Task: estimate the PET-MAD-S 1.6 (machine-learned potential) result for a neutral v_Zr center in cubic ZrV4W (F-43m) (supercell size: 24 atoms, reference: pure elements).
Answer: formation energy 4.8 eV

Q: What does DFT-r2SCAN give for a neutral V_Al center in monoclinic Zr6AlC4 (P2_1/m) (supercell size: 44 atoms, reference: pure elements)?
A: The formation energy is 2.2 eV.

Q: What does DFT-r2SCAN give for a neutral Rh-on-Ti antisite in TiRh5As (P4/mmm) (28-atom cell, from the pure elements)?
A: The formation energy is 3.3 eV.

Task: estimate the DFT-r2SCAN result for a neutral V_Au center in cubic SrAuBi (F-43m) (supercell size: 24 atoms, reference: pure elements).
Answer: formation energy 0.2 eV

Q: What does vdW-DF-C09 give for a neutral Nb vacancy in NbOBr3 (P-421m) (40-atom cell, from the pure elements) (remark: doubtful: it includes the strain energy of another functional's geometry)?
A: The formation energy is 8.8 eV.

Q: What does DFT-r2SCAN give for a neutral V_In center (site 2 of 5) in triclinic In5Ga2P6As (P1) (supercell size: 28 atoms, reference: pure elements)?
A: The formation energy is 4.8 eV.

Task: estimate the SevenNet-0 (machine-learned potential) result for a neutral Ti_i center in monoclinic Ti2Se3 (P2_1/m) (supercell of 30 atoms, under selenium-rich conditions).
Answer: formation energy 2.0 eV

Task: estimate the r²SCAN+D4 result for a neutral N_i center in tetragonal GaAl2N3 (P4/nmm) (supercell size: 48 atoms, reference: pure elements) (remark: doubtful: it includes the strain energy of another functional's geometry).
Answer: formation energy 4.6 eV

Q: What does PET-OMat-S (machine-learned potential) give for a neutral In_Pd center in tetragonal Zr2PtPdCu2In2 (P-4m2) (supercell size: 32 atoms, reference: pure elements)?
A: The formation energy is 1.9 eV.

Q: What does DFT-HSE06 give for a neutral v_C center (next to 6 Hf) in cubic Hf3VC4 (Pm-3m) (supercell size: 32 atoms, reference: pure elements) (remark: doubtful: it includes the strain energy of another functional's geometry)?
A: The formation energy is 1.8 eV.

Q: What does DFT-r2SCAN give for a neutral V_Zr center in tetragonal Zr2TiAu (P4/mmm) (supercell size: 32 atoms, reference: pure elements)?
A: The formation energy is 2.2 eV.

Task: estimate the BLYP result for a neutral V_S center (site 3 of 4) in monoclinic Mg3Cd3S4Te2 (Cm) (supercell size: 36 atoms, reference: pure elements) (remark: doubtful: it includes the strain energy of another functional's geometry).
Answer: formation energy 2.4 eV

Q: What does DFT-r2SCAN give for a neutral Sr vacancy in SrMg9Y2 (R-3m) (48-atom cell, from the pure elements)?
A: The formation energy is 2.3 eV.

Task: estimate the DFT-HSE06 result for a neutral V_Ge center (site 3 of 9) in triclinic ordered Sn0.25Ge0.5625Si0.1875 (P1) (supercell size: 32 atoms, reference: pure elements) (remark: doubtful: it includes the strain energy of another functional's geometry).
Answer: formation energy 2.0 eV

Q: What does BLYP give for a neutral V_Se center in tetragonal Rb5RhSeO2 (P4/mmm) (supercell size: 36 atoms, reference: pure elements) (remark: doubtful: it includes the strain energy of another functional's geometry)?
A: The formation energy is 5.5 eV.

Q: What does PET-MAD-S 1.6 (machine-learned potential) give for a neutral Al_Rh center in rhombohedral Hf2RhAl3 (R-3m) (supercell size: 24 atoms, reference: pure elements)?
A: The formation energy is 1.2 eV.

Task: estimate the DFT-r2SCAN result for a neutral Pt_Fe center (next to 12 Fe and 2 Pt) in tetragonal Fe8Pt (I4/mmm) (supercell of 27 atoms, under iron-rich conditions).
Answer: formation energy 0.9 eV

Q: What does DFT-r2SCAN give for a neutral Ti interstitial in Ti6FeIn2 (P-62m) (27-atom cell, from the pure elements)?
A: The formation energy is 2.5 eV.

Q: What does MACE-MPA-0 (machine-learned potential) give for a neutral Co_i center in hexagonal La6CoZn2 (P-62m) (supercell size: 27 atoms, reference: pure elements)?
A: The formation energy is 0.0 eV.

Task: estimate the DFT-HSE06 result for a neutral V_P center (site 1 of 3) in orthorhombic TaNb5As3P3 (Imm2) (supercell size: 48 atoms, reference: pure elements) (remark: doubtful: it includes the strain energy of another functional's geometry).
Answer: formation energy 4.8 eV

Q: What does MACE-MPA-0 (machine-learned potential) give for a neutral Co_i center in tetragonal YbCoIn5 (P4/mmm) (supercell size: 28 atoms, reference: pure elements)?
A: The formation energy is 1.1 eV.

Task: estimate the DFT (LDA) result for a neutral Sn_S center in trigonal TaSnSSe3 (P3m1) (supercell size: 24 atoms, reference: pure elements) (remark: doubtful: it includes the strain energy of another functional's geometry).
Answer: formation energy 2.2 eV

Task: estimate the DFT-r2SCAN result for a neutral Zn_Au center (4-fold site) in tetragonal La2RhAu3Zn4 (P-4m2) (supercell size: 30 atoms, reference: pure elements).
Answer: formation energy 0.5 eV

Q: What does optB88-vdW give for a neutral V_Sc center (next to 2 Ge, 3 Se and 1 Te) in monoclinic Sc4GeTeSe2 (P2/m) (supercell size: 32 atoms, reference: pure elements) (remark: doubtful: it includes the strain energy of another functional's geometry)?
A: The formation energy is 2.1 eV.

Task: estimate the r²SCAN+SOC result for a neutral Y-on-Rh antisite in Y2Rh3Au (R-3m) (24-atom cell, from the pure elements).
Answer: formation energy 1.4 eV

Q: What does DFT-HSE06 give for a neutral O_i center in monoclinic Hf2Ti4In3 (C2/m) (supercell size: 27 atoms, reference: pure elements) (remark: doubtful: it includes the strain energy of another functional's geometry)?
A: The formation energy is -4.5 eV.

Q: What does DFT-r2SCAN give for a neutral V_Au center (next to 1 Ag, 5 Au, 3 In and 1 Sb) in monoclinic Au6AgIn2Sb (Cm) (supercell size: 30 atoms, reference: pure elements)?
A: The formation energy is 0.3 eV.

Task: estimate the r²SCAN+rVV10 result for a neutral Si vacancy (3-fold site) in Sc3Cu4Si4 (C2/m) (33-atom cell, from the pure elements).
Answer: formation energy 3.1 eV

Q: What does BEEF-vdW give for a neutral Ca vacancy in CaLaNi4In2 (Pmm2) (32-atom cell, from the pure elements) (remark: doubtful: it includes the strain energy of another functional's geometry)?
A: The formation energy is 2.2 eV.

Task: estimate the DFT-r2SCAN result for a neutral V_Pd center in tetragonal Nb3Pd2 (I4/mmm) (supercell of 25 atoms, under palladium-rich conditions).
Answer: formation energy 2.8 eV

Q: What does DFT-PBEsol give for a neutral Au vacancy in SrAuZnSi2 (I-4m2) (25-atom cell, from the pure elements)?
A: The formation energy is 1.7 eV.

Q: What does DFT-PBEsol give for a neutral Ni_Cu center (next to 8 Al, 3 Cu and 3 Ni) in orthorhombic CoNi2Cu3Al6 (Cmmm) (supercell size: 24 atoms, reference: pure elements)?
A: The formation energy is -0.9 eV.